Simulation summary

MgAs2O6 (space group P-31m); r2SCAN; energy of formation: -1.8 eV per atom
Ca8PdAu5Zn2 (space group Fmm2); HSE06 (remark: doubtful: it includes the strain energy of another functional's geometry); energy of formation: -0.6 eV per atom
Mg8La (space group I4/mmm); PBEsol; energy of formation: 0.0 eV per atom
Ta2Nb2Ru5Co (space group Cm); PET-OMat-S (machine-learned potential); energy of formation: -0.2 eV per atom
Ti4Cu3Ag3 (space group Amm2); LDA (remark: not the ground state; doubtful: it includes the strain energy of another functional's geometry); energy of formation: 0.1 eV per atom
Fe2SnPb3 (space group Fmm2); SevenNet-l3i5 (machine-learned potential); energy of formation: 0.3 eV per atom
MgSc5Ni6 (space group Immm); optPBE-vdW (remark: doubtful: it includes the strain energy of another functional's geometry); energy of formation: -0.5 eV per atom
LuNiIn (space group P-62m); MACE-MPA-0 (machine-learned potential); energy of formation: -0.5 eV per atom
AgPbSeF (space group P4/nmm); PET-MAD-S 1.6 (machine-learned potential); energy of formation: -1.2 eV per atom
Cu2ZnSiS2Te2 (space group Fmm2); HSE06; energy of formation: -0.4 eV per atom
VFe2C (space group Pna21); r2SCAN (remark: doubtful); energy of formation: -0.1 eV per atom
BiVO4 (space group Pbcn); LDA (remark: doubtful: it includes the strain energy of another functional's geometry); energy of formation: -2.3 eV per atom